Within transition-state theory on ωB97M-V//r²SCAN+rVV10 (no better than guessing on published processes), the initial uptake of bis(cyclopentadienyl)dimethylhafnium with no inhibitor on amorphous Si3N4 (4.3 NH2 and 4.3 NH per nm²) relative to amorphous SiO2 (4.1 OH per nm²) (partial pressure of the precursor: 10 Pa) (remark: r2SCAN+rVV10 missed its lab check on sticking probabilities; first steps on ideal surfaces, not a film's selectivity; one patch of a glass that a learned potential made; the slab has a lower form; this approach missed its lab check on selectivity) is found to have a log10 of the uptake rate on Si3N4 over that on SiO2 (150 °C) of -9.0, a log10 of the uptake rate on Si3N4 over that on SiO2 (250 °C) of -8.4 and a log10 of the uptake rate on Si3N4 over that on SiO2 (350 °C) of -7.6.